Simulation summary

[r2SCAN] WMo3N4 (P-3m1): lattice constant a = 2.846 Å, lattice constant c = 11.47 Å
[PBE+D3] γ-GaSe (R3m), sheet, 1 layer: mean electron mass = 0.15 m_e
[r2SCAN] wurtzite AlAs (#186), Ge_Al defect, 25% Ge: calculated widest gap near the Fermi level = 0.205 eV, calculated gap between filled and empty levels = 0.000 eV; vs expt.: undoped AlAs (cubic, F-43m): band gap = 2.16 eV (indirect)
[PBE] tungsten molybdenum sulfide (WMo₂S₆) (#8), 2D sheet, 1 layer: calculated band gap = 1.72 eV
[optB88-vdW] WMoSe4 (Pmma), sheet, 4 layers: ionization energy = 5.13 eV
[LDA] MoSSe (Cm), I substituting for S (site 4 of 4), 1 in 8 (remark: doubtful: it includes the strain energy of another functional's geometry): substitution energy = 1.75 eV
[PBE] tungsten molybdenum carbide (WMoC) (#119), (1 0 0) surface plane, 6.5 Å film: work function = 4.36 eV
[PBEsol] magnesium manganese zinc oxide (Mg₃MnZn₂O₆) (#156), V_O⁰ defect (site 4 of 6), 36-atom cell, from the pure elements (remark: not the ground state): defect formation energy = 3.84 eV
[PBE] titanium molybdenum silicide (TiMoSi₂) (#31), (1 0 0) surface plane, 7.9 Å film: work function = 4.27 eV
[PBEsol] ordered Cs₀.₇₅Rb₀.₂₅H (#221): mean electron mass = 0.46 m_e
[PBEsol] Ga₃AlN₂P₂ (#35), Zn_Ga defect (site 2 of 2), 16.7% Zn: lattice constant a = 7.049 Å, lattice constant b = 6.702 Å, lattice constant c = 5.107 Å, mean distance from the doped site to its 4 nearest neighbours = 2.197 Å, change in volume per atom = -0.944 %
[PBE] Li₁₆Nb₂N₈O (#148), V_N⁰ defect (site 1 of 2), 27-atom cell: mean outward shift of the defect site's first shell of neighbours = 0.100 Å, largest shift of a host atom = 0.268 Å
[PBE] Ga-Sn compound GaSn (#119), (1 0 0) surface plane, 8.3 Å film: mean distance to the nearest neighbour = 2.829 Å, distance between the film's outermost nuclei = 5.625 Å, shortest distance between two atoms = 2.811 Å
[PBEsol] tantalum vanadium nitride (TaVN₂) (#44), (1 0 0) surface plane, 8.6 Å film: calculated band gap = 0.00 eV
[r2SCAN+rVV10] FeSiO3 (C2/c), (001) surface, 5.0 Å film: ionization energy = 5.14 eV
[r2SCAN+rVV10] TaMoSe₂S₂ (#8), 2D sheet, 1 layer: density of states within about 0.2 eV of the Fermi level = 0.474 states/eV per atom
[PBE] C15 NaAu₂, Ag_Au defect, 1 in 16: density of states within about 0.4 eV of the Fermi level = 0.259 states/eV per atom
[PBE] InGa₃Te₂SeS, 2D sheet: mean distance to the nearest neighbour = 2.534 Å, height between the outermost atoms = 5.440 Å, lattice constant a = 3.992 Å, lattice constant b = 6.897 Å, mean distance from In to its 4 nearest neighbours = 2.709 Å, mean distance from Ga to its 4 nearest neighbours = 2.568 Å
[PBE] hafnium zirconium vanadium nitride (HfZrVN₃) (#156) (remark: doubtful): lowest optical phonon at the zone centre (negative if imaginary) = 119.5 cm⁻¹
[PET-MAD-S 1.6 (machine-learned potential)] D023 ZrAl₃ (#139), (1 0 0) surface plane, 8.0 Å film: surface energy = 1.75 J/m2
[AM05] zinc-blende GaP (F-43m), Si substituting for Ga, 25% Si: calculated widest gap near the Fermi level = 1.346 eV, calculated gap between filled and empty levels = 0.000 eV; vs expt.: undoped GaP (F-43m): band gap = 2.24 eV (300 K)
[PBEsol] ilmenite-type CaSnO₃, (0001) surface plane, 15.2 Å film: electron affinity = 1.34 eV
[PBEsol] platinum palladium silicide (PtPdSi₂) (#11), V_Pd⁰ defect, 32-atom cell, from the pure elements (remark: doubtful): defect formation energy = 1.84 eV
[PBEsol] calcium silicide (CaSi), film with its surfaces parallel to the (001) planes, about 10 Å thick, with Sc for the outermost Ca: work function = 3.77 eV
[PBEsol] Ag₂CO₃ (#11), (0 0 1) surface plane, 14.8 Å film: electron affinity = 5.37 eV
[PBE+D3] aluminum nitride (AlN), As_N defect, 1 in 18 (remark: doubtful: it includes the strain energy of another functional's geometry): substitution energy = 5.09 eV
[PBEsol] HfTaCN (#160), (112̄0) surface plane, 4.7 Å film: density of states within about 0.2 eV of the Fermi level = 0.514 states/eV per atom
[PBE] silver tungsten oxide (Ag₄WO₄) (#139), (1 1 0) surface plane, 9.9 Å film (remark: doubtful: it includes the strain energy of another functional's geometry): surface energy = 0.26 J/m2
[PBE0@PBE] BiSbSeTe₂ (#12), 2D sheet, 1 layer: calculated band gap = 1.75 eV
[PBE] KF (Fm-3m), (001) surface, 13.5 Å film: electron affinity = 0.80 eV
[PET-OMat-S (machine-learned potential)] lutetium cobalt manganese silicide (LuCoMnSi₂) (#119): shear modulus (Hill average) = 65.62 GPa, Young's modulus (Hill average) = 168.5 GPa, elastic constant C11 = 210.5 GPa, elastic constant C12 = 95.03 GPa, elastic constant C13 = 99.43 GPa, elastic constant C33 = 165.9 GPa
[r2SCAN] indium gallium aluminum nitride (In₃Ga₂AlN₆) (#8), Cd_In defect (site 1 of 3), 1 in 9: calculated widest gap near the Fermi level = 0.795 eV, calculated gap between filled and empty levels = 0.000 eV